Calculated properties

* Tl3AsS3 (R3m, rhombohedral), temperature: 300: Boltzmann equation in r2SCAN+rVV10 average frequency-normalised phonon linewidth at 300 K (Boltzmann transport, r2SCAN) 9.16 %
* MnTiGeO5 (P-1, triclinic): r2SCAN+U modulus of elasticity in shear 60 GPa, Young's modulus E 157 GPa
* Tl2Sn2S5 (C2/c), (110) surface: r2SCAN+rVV10 surface energy σ 0.34 J/m²
* BeSc2S4 (Fd-3m, cubic): r2SCAN+rVV10 formation energy per atom -1.86 eV atom⁻¹
* KAg2SbS4 (I-42m): DD-r2SCANH with spin-orbit coupling DD-r²SCANH Eg(min. direct) − Eg(fundamental) 0.82 eV
* Na3BiSe3 (P2_13, cubic): r2SCAN+rVV10 formation energy per atom -1.00 eV atom⁻¹
* MgBeGeSiN4 (Pc, monoclinic): r²SCAN maximum thickness-mode coupling k_t² for longitudinal bulk acoustic waves 3.2 %, piezoelectric charge coefficient d33 along the direction of its maximum 3.4 pC/N, maximum longitudinal piezoelectric stress coefficient 1.04 C/m², maximum e31,f 0.77 C/m², largest g33 over all crystal orientations 39.0 mV m/N, maximum energy harvesting figure of merit e31,f²/ε 6.9 GPa
* Nd3Bi2O2(107) surface (I4/mmm, tetragonal): r2SCAN+rVV10 surface energy σ 0.89 J/m²
* Cu2ZnTiS4 (I-4, tetragonal): r²SCAN formation energy per atom -0.90 eV atom⁻¹
* Ag2In2Te3Se (C2, monoclinic), temperature: 300: derived from AMSET without the carriers' screening of phonons (r2SCAN's bands fitted to HSE06's, with spin-orbit coupling), and from the phonons' Boltzmann equation (r2SCAN) p-type zT_max at 900 K with κ_lat extrapolated from 300 K 1.66
* ZnMnS2 (P-4m2), temperature: 300: HSE06 fraction of the scattering of heat-carrying phonons arising from four-phonon (4ph) processes in an HSE06 Boltzmann transport calculation at 300 K 20.9 %, phonon mean free path at 50% cumulative lattice thermal conductivity at 300 K (BTE, HSE06) 277.6 nm
* CaSn3S4 (R-3m, rhombohedral): r2SCAN, of the electrons alone, at long wavelengths Δn 0.398, optical index n 3.608
* PtSnO4 (P2/c, monoclinic): HSE06 theoretical bandgap 2.29 eV
* Hg2SiP2S (I-4m2, tetragonal): r²SCAN volume per atom 22.7 Å³/atom
* KNbS2 (P6_3/mmc, hexagonal): r²SCAN ion-clamped dielectric constant (r²SCAN) 10.22
* NaGdMnTiO6(010) surface (Pc, monoclinic): r²SCAN ionization energy 6.33 eV
* Cd2TeS (R3m, rhombohedral): r²SCAN density 5.31 g cm⁻³, energy above the convex hull of competing phases 54 meV atom⁻¹, crystal binding energy relative to isolated atoms 2.47 eV atom⁻¹
* Mg2NiO4 (Imma, orthorhombic), temperature: 600, bands: hse06, doping: 21: Boltzmann transport with scattering in proportion to the density of states (r2SCAN's bands fitted to HSE06's, with spin-orbit coupling) thermopower at 600 K for electron doping of 10²¹ cm⁻³ in the DOS scattering model -84 uV/K, thermopower at 600 K for hole doping of 10²¹ cm⁻³ in the DOS scattering model 164 uV/K
* Ba4Sr4PbFe4Hf2O16Br6 (Pmna, orthorhombic): HSE06 with spin-orbit coupling where it matters, averaged at 300 K, over all directions (remark: without spin-orbit coupling) average hole effective mass (HSE06) 0.35 m_0
* RhSbSe (Pbca): r²SCAN volume per atom 20.4 Å³/atom
* PbNb2O6 (R3m): r²SCAN density 6.38 g cm⁻³, energy above the convex hull of competing phases 65 meV atom⁻¹, crystal binding energy relative to isolated atoms 6.16 eV atom⁻¹ [experiment: PbNb2O6 (changbaiite, R3m): density = 6.48 g/cm³]
* Sn2WSe2 (P6_3/mmc, hexagonal): rev-vdW-DF2 formation energy per atom -0.27 eV atom⁻¹
* Rb2UWSb2O12 (C2/m, monoclinic): r²SCAN density 5.89 g cm⁻³, energy above the convex hull of competing phases 7 meV atom⁻¹, crystal binding energy relative to isolated atoms 5.27 eV atom⁻¹
* thorium disulfide (P4/nmm, tetragonal): vdW-DF3-opt2 net magnetization 0.00 μB/atom